According to rev-vdW-DF2, isolated hydrogen adatom on an unsupported 2H-WSe2 monolayer has a preferred charge state when the Fermi level lies at the middle of the band gap of 0.00 e.
According to HSE06 hybrid DFT, C on Se's site in free-standing monolayer 2H-MoSe2 has a preferred charge state when the Fermi level lies at the middle of the band gap of 0.00 e, an upper end of the range of stable charges of 0.00 e and a lowest thermodynamically stable charge state of -1 e.
According to rev-vdW-DF2, isolated silicon adatom on an unsupported 2H-WS2 monolayer has a preferred charge state when the Fermi level lies at the middle of the band gap of 0.00 e.
According to HSE06 hybrid DFT, isolated sodium adatom on an unsupported 2H-MoS2 monolayer has a preferred charge state when the Fermi level lies at the middle of the band gap of 1 e, an upper end of the range of stable charges of 1 e and a lowest thermodynamically stable charge state of 0.00 e.